Simulation summary

formula; symmetry; system; theory; remark; result
amorphous Si4O5N2; -; reaction Si-O + HBr → Si-Br + H-O of one molecule with one Si-O bond, at one 1.64 Å bond picked for a low transition state and for a low product, with the attacked Si bonded to 3 O and 1 N, and the leaving O to 2 Si at an angle of 94° to the bond; r²SCAN+rVV10; a learned potential made the glass; "theoretical Γ-point band gap of the cell before the molecule is introduced 3.99 eV; theoretical supercell band gap at Γ with the unreacted molecule nearby 4.00 eV; theoretical gamma-point energy gap of the simulation cell at the TS geometry 3.63 eV; theoretical E_g (supercell, Γ, product state) 3.97 eV"
alpha-alumina; R-3c, No. 167; nearest-neighbor Ga_Al–N_O pair, charge +2, spin 1/2, about C1 symmetry, nucleus: O with 3 Al at 1.87 to 2.06 Å and 1 Ga at 2.01 Å, 2.54 Å from the atom with the most spin; HSE06 hybrid DFT; -; "oxygen-17 hyperfine interaction tensor eigenvalue closest to zero 1.32 MHz; ¹⁷O A-tensor eigenvalue of intermediate magnitude 1.67 MHz; ¹⁷O A-tensor eigenvalue of largest magnitude -24.3 MHz; core contribution to the ¹⁷O Fermi contact term 6.95 MHz"
amorphous In-Zn oxide (In:Zn = 1:5); -; Zn atom (bonded to 4 O at 1.88 to 2.11 Å), defect-free, quenched sample 6; r2SCAN meta-GGA; "such values missed their lab check; a learned potential made the glass"; "zinc-67 quadrupolar coupling C_Q -23.2 MHz; electric field gradient asymmetry parameter 0.71"
aqueous [Ni(NH3)3(H2O)3]³⁺ ion; -; octahedral structure, 2S + 1 = 2; ωB97M-V/SMD//B3LYP-D4 with no outer waters; -; "IAO charge on Ni 1.50 e; mean q_IAO per NH₃ ligand 0.36 e; average IAO charge per water ligand 0.14 e; partial charge on the most positive H atom from intrinsic atomic orbital analysis 0.453 e; Ni spin population 0.94"
magnesium-doped HfO2 in the polar Pca2_1 phase, Mg on 6.25% of cation sites with compensating V_O on 3.12% of O sites; -; film orientation (111), biaxial strain -2%, one Hf30Mg2O62 SQS, switching path: uniform, via tetragonal; r²SCAN+rVV10; "not checked against measurements; the tetragonal structure is distorted"; "ΔE_sw (switching barrier) 40.1 meV per formula unit; energy of the switched state referenced to the as-built state, dopants staying on the same sites 12.2 meV per formula unit; spontaneous polarization P_s (half the switched charge along c) 48.2 μC/cm2; spontaneous polarization P_s perpendicular to the film plane 28.8 μC/cm2"
cubic yttrium oxide; Ia-3, No. 206; nearest-neighbor Hf_Y–H_i pair, defect charge 0, at the Y position coordinated by 6 oxygen atoms at 2.28 Å; r2SCAN meta-GGA; -; q_Bader(Y) for one atom 4.9 Å from the defect center 2.20 e
IrAl; Pm-3m; Ru migration by the vacancy mechanism, on Ir's site, paired with a vacancy of Ir; optB86b-vdW on r²SCAN geometries; not checked against measurements; binding energy of the solute–vacancy pair (positive values mean binding) -0.06 eV
MgO; Fm-3m; S on O's site, charge +3, spin 1/2, about C1 symmetry, nucleus: Mg with 5 O at 1.91 to 2.17 Å and 1 S at 2.35 Å, 2.35 Å from the atom with the most spin; DD-PBE0 on HSE06 geometries; "this charge is never the stable one; the isotropic part lacks core polarization"; "isotropic part of the ²⁵Mg hyperfine tensor 3.46 MHz; ²⁵Mg axial hyperfine parameter b (A∥ = a + 2b) -0.50 MHz"